Simulation summary

When the (1 0 0) face of Y2Mo4O15 [P21/c] (outermost layer a half-occupied layer of O, subsurface O and MoO, from the bulk band edges) is calculated with HSE06, the ionization energy is 9.5 eV.

When the (110) surface of CuAlGeS4 [I-4] (ending in half a plane of GeS2 over CuAlS2, from the bulk band edges) is calculated with HSE06, the ionization energy is 6.7 eV.

When the (10-10) face of AgF [P63/mmc] (outermost layer Ag, subsurface 2 F, from the bulk band edges) is calculated with r²SCAN, the ionization energy is 5.8 eV.

We ran HSE06 on the (111) surface of TmNiBi [F-43m] (ending in Tm over Ni, from the bulk band edges) (remark: 4f levels left out) and found that its ionization energy is 3.2 eV.

When the (1 0 1) face of GdZnAsO [P4/nmm] (outermost layer Gd, subsurface ZnO, from the bulk band edges) is calculated with r²SCAN, the ionization energy is 3.1 eV.

We ran r²SCAN on the (0 0 1) face of Y2CrO6 [C2/c] (outermost layer YO, subsurface O, from the bulk band edges) and found that its ionization energy is 6.2 eV.

When the (0 1 0) face of AgC2N3 [Pnma] (outermost layer AgC2N3, subsurface AgC2N3, from the bulk band edges) is calculated with r2SCAN+rVV10, the ionization energy is 6.3 eV.

When the (100) surface of SrMgSi2P4 [I-4] (ending in P over P and SrMgSi2, from the bulk band edges) is calculated with r²SCAN, the ionization energy is 5.6 eV.

When the (0001) face of Mg2ScCr3S8 [R-3m] (outermost layer a half-occupied layer of Sc, subsurface Mg, from the bulk band edges) is calculated with HSE06, the ionization energy is 5.8 eV.

We ran HSE06 on the (0 1 1) face of K2PtTe2 [Immm] (outermost layer K, subsurface Te, from the bulk band edges) and found that its ionization energy is 3.9 eV.

We ran r2SCAN+rVV10 on the (1 0 0) face of Mg4Te3Se [P-4m2] (outermost layer Mg2TeSe, subsurface Mg2Te2, from the bulk band edges) and found that its ionization energy is 6.0 eV.

We ran HSE06 on the (1 1 0) face of CaTiSiO5 [C2/c] (outermost layer O, subsurface CaSiO, from the bulk band edges) and found that its ionization energy is 8.8 eV.

We ran r2SCAN+U on the (0 1 0) face of TaMoO4 [Cmmm] (outermost layer O, subsurface TaMoO2, from the bulk band edges) and found that its ionization energy is 5.5 eV.

We ran r2SCAN+U on the (1 1 -3) face of Y2CuFeO6 [P21/c] (outermost layer O, subsurface 3 O, from the bulk band edges) and found that its ionization energy is 6.2 eV.

When the (1 0 0) face of Sr3Ti2O5F4 [I4/mmm] (outermost layer Sr3Ti2O5F4, subsurface Sr3Ti2O5F4, from the bulk band edges) is calculated with r²SCAN, the ionization energy is 5.3 eV.

We ran HSE06 on the (3 0 -1) face of HgCdTe2 [Cm] (outermost layer a half-occupied layer of HgCdTe2, subsurface HgCdTe2, from the bulk band edges) and found that its ionization energy is 5.6 eV.

We ran r²SCAN on the (1 1 1) face of cubic HgF2 (outermost layer F, subsurface Hg, from the bulk band edges) and found that its ionization energy is 8.3 eV.

We ran HSE06 on the (0 0 1) face of CsReO4 [Pnma] (outermost layer 2 O, subsurface Cs, from the bulk band edges) and found that its ionization energy is 8.2 eV.

When the (1 0 0) face of AlCr5Se8 [F-43m] (outermost layer a half-occupied layer of Cr, subsurface 2 Se, from the bulk band edges) is calculated with r²SCAN, the ionization energy is 5.0 eV.

When the (1 1 4) face of GdBi2O4Cl [P4/mmm] (outermost layer BiO2, subsurface GdCl, from the bulk band edges) is calculated with r²SCAN, the ionization energy is 5.7 eV.

We ran HSE06 on the (1 0 1) face of Sr2NiMoO6 [I4/m] (outermost layer a half-occupied layer of Ni, subsurface O, from the bulk band edges) and found that its ionization energy is 5.6 eV.

We ran r²SCAN on the (1 0 0) face of TiSnO4 [Cmmm] (outermost layer O, subsurface TiSnO2, from the bulk band edges) and found that its ionization energy is 8.5 eV.

When the (10-1) surface of Sr2YRuO6 [P21/c] (ending in O over O and O, from the bulk band edges) is calculated with r²SCAN, the ionization energy is 5.3 eV.

We ran HSE06 on the (01-120) face of CdIn4P4Se [R3m] (outermost layer CdIn4P4Se, subsurface CdIn4P4Se, from the bulk band edges) and found that its ionization energy is 5.6 eV.